Calculated properties

- orthorhombic Mg1 Mn1 S4 Ti1 (space group Imma): DFT-r2SCAN averaged Mg self-IFC 102 N/m, averaged Mn self-IFC 91 N/m, averaged Ti self-IFC 105 N/m, averaged S self-IFC 114 N/m